Calculated properties

corundum (alumina), Ir at the Al position (Ir_Al), spin-polarized, total moment 1 μB at charge state -3 and 0 μB at charge state -4 | HSE06 (remark: one charge is never the lowest (negative U); an unsure charge correction; one vibration describes it poorly; such values missed their lab check) | Huang–Rhys factor S for relaxation in charge state -3 from the geometry of charge state -4 56 | effective phonon frequency ħΩ for charge state -3 in the -3/-4 configuration coordinate diagram 29 meV | Huang–Rhys factor S for relaxation in charge state -4 from the geometry of charge state -3 43 | effective phonon frequency ħΩ for charge state -4 in the -3/-4 configuration coordinate diagram 37 meV | spectral width of the emission at T = 0 K (h⁺ capture, initial q = -4) 0.54 eV
dried amorphous SiO2, with strained, exposed Si and 1.4 free OH per nm², tricarbonyl(trimethylenemethane)ruthenium adsorbed on a full inhibitor layer of aniline (bound by aniline → C6H6N* + H*; 1.4 per nm²), less one molecule per cell,, 1.45 nm² cell | optB88-vdW//r2SCAN+rVV10 (remark: not checked against measurements; one patch of a glass that a learned potential made; the slab has a lower form) | molecular adsorption energy (negative if bound) -0.84 eV
NH2-terminated AlN(0001) with NH3 replacing NH2 on one in four of the top Al atoms, C atom (in C5HF6O2, which has no bond to the surface; bonded to O and 2 C; one of 2 alike) of reacted hexafluoroacetylacetone (enol) (split into C5HF6O2 (with no bond to the surface) and H (on N)), adsorbed at a surface density of 1.00 × 10¹⁴ per cm² | r2SCAN ΔSCF on r2SCAN+rVV10 geometries (remark: its lab check passed, but had no case like this; the slab has an unscreened polarization field; the slab's own field lowers the top's lines by roughly 0.55 eV against the substrate's; other products may be lower) | C 1s BE (vs. E_vac of the adsorbate-free surface, one-point calibration to experiment) 290.92 eV
Au at the coincidence interface of Cu(111) with Ru(0001), one solute atom per 0.72 nm², matched at 13:12 surface cells, rotated by 16.1°, Ru strained by -2.7% and -2.7% | r2SCAN (remark: this method missed its lab check; an idealized interface, with no sites tried inside the Ru; the conductor would break within itself first) | free-surface minus interface segregation energy per solute atom (Rice-Wang, negative = embrittling), with the solute on the Ru fracture surface 0.11 eV | areal change in interface separation energy caused by the solute, solute left on the Ru surface 0.02 J m⁻²
gas-phase ion-pair process e⁻ + AlH(NH2) → AlH⁺ + NH2⁻ + e⁻ | B2GP-PLYP-D3(BJ)//ωB97X-D3(BJ) (remark: not checked against measurements) | thermochemical threshold at 0 K 10.56 eV
H2S on clean IrO2(110), adsorbed as the whole molecule, 0.83 per square nanometre | RPBE (remark: the same calculation in r2SCAN+rVV10 missed its lab check; the thin slab distorts; at best metastable, as a reacted form is lower in r2SCAN+rVV10) | E_ads (negative for stable adsorption) -1.30 eV
a-InGaZnO4, O atom (bonded to 3 Ga; 2.50 Å from the defect) at an O vacancy (charge +2; the missing O was bonded to 1 Ga and 2 Zn; nearest metals Zn at 2.2 Å, Ga at 2.5 Å, Zn at 2.8 Å, Ga at 3.1 Å and Ga at 3.5 Å) | LAK on r2SCAN geometries (remark: such values missed their lab check; a learned potential made the glass) | ¹⁷O quadrupolar coupling constant C_Q 3.91 MHz
gaseous SiF2Br2, name: dibromodifluorosilane | ωB97M-V without VV10//ωB97X-D3(BJ) | μ_tot 0.87 D | average static electronic dipole polarizability 9.51 Å^3
amorphous multicomponent oxide with In, Ga and Zn cations in a mole ratio of 5:1:3, O atom (bonded to 2 In and 2 Zn; 3.08 Å from the defect) at interstitial H (charge -1; as H on metal; nearest metals In at 1.8 Å, In at 2.1 Å, Zn at 2.3 Å, In at 3.2 Å and In at 3.3 Å) | r2SCAN (remark: not checked against measurements; a learned potential made the glass; usually not the lowest form at this charge; includes a lasting rearrangement of the glass; without the cell's charged background, about 0.2 eV higher per unit of positive charge; with the core hole its sign may differ) | initial-state contribution to the O 1s binding energy shift from the average over O atoms in the defect-free film -0.15 eV | O 1s binding energy shift in the initial-state approximation, relative to the same atom without the defect 0.06 eV
p(2×1)-O/Mo(110) (0.5 ML, threefold hollow), Cl atom (in CH3AlCl; bonded to Al, and to Mo of the surface) of reacted AlMe2Cl (split into CH3AlCl (on Mo and O) and CH3 (on Mo)), adsorbed at a surface density of 0.89 × 10¹⁴ per cm² | RPBE ΔSCF on r2SCAN+rVV10 geometries (remark: its lab check passed, but had no case like this; other products may be lower) | BE(Cl 2p3/2) relative to the Fermi edge with single-line experimental calibration 199.33 eV
trigonal Te (P3121), interstitial Si, with the pure elements as reservoirs | r2SCAN+rVV10 with HSE06 band edges (remark: an unsure finite-size correction; a lower state may be missing; not checked against measurements) | energy of defect formation with the Fermi level at the gap centre 1.91 eV | stable charge state q at midgap EF 0.00 e
Ca-doped wurtzite ZnO with Ca on 4.17% of cation sites, zero stress, single Zn46Ca2O48 SQS, monodomain state | LDA (remark: not checked against measurements) | C11 215 GPa | C12 136 GPa | C13 123 GPa | C33 221 GPa | C44 37 GPa
suspended 6-cation-layer-thick TiO2 membrane cut parallel to the (001) plane of anatase (I41/amd), 2×2 cell, with 3 × (O replaced by 2 F) on each face per 57 Å² cell | one-shot HSE06 on r2SCAN+rVV10 orbitals and geometries (remark: this method missed its lab check; the k-mesh can miss a band edge) | mean bulk-based ionization potential (IP) of the top and bottom surfaces 9.67 eV
Si substituting for Ni at the metastable form of the coincidence interface of Si-terminated NiSi2(111) with N-terminated TiN(111), most stable configuration, interfacial area of 0.88 nm² per antisite, 7:12 surface-cell matching, rotated 10.9°, strains of -2.8% and -2.8% applied to TiN | r2SCAN (remark: an idealized interface, with no sites tried inside the TiN; the clean interface may be only metastable) | distance from the Si antisite atom to the nearest N atom 1.88 Å | distance from the Si antisite atom to the nearest Ni atom 2.28 Å | minimum Si-Si interatomic distance measured from the antisite atom 2.38 Å | Bader charge on the Si antisite atom 0.81 e | Voronoi volume at the Si antisite site 13.4 Å^3
dissociation of adsorbed H2 into 2 H adatoms on Rh(111) with CO preadsorbed at 9.9 nm⁻², simulation cell of 1.01 nm² in the surface plane | harmonic transition-state theory on optB88-vdW//rev-vdW-DF2 (remark: the same calculation in rev-vdW-DF2 missed its lab check on clean surfaces' barriers) | log10 k_fwd (s⁻¹) at 200 °C 12.3 | log10 k_fwd (s⁻¹) at 300 °C 12.4 | log10 k_fwd (s⁻¹) at 400 °C 12.5 | log₁₀(k_−1/s⁻¹), reverse step, per site with θ = 1 for each reacting adsorbate, T = 300 °C 8.2 | log10 of the unblocked reaction probability per gas-surface encounter at 300 °C (no blocking by the layer) -2.0
bare ruthenium(0001), (cyclopentadienyl)trimethoxohafnium adsorbed on a full inhibitor layer of acetylacetone (enol) (bound by Hacac → C5H7O2* + ½ H2; 2.5 per nm²), less one molecule per cell,, lateral cell area: 1.57 nm² | optB88-vdW//r2SCAN+rVV10 (remark: not checked against measurements) | molecular adsorption energy (negative if bound) -1.11 eV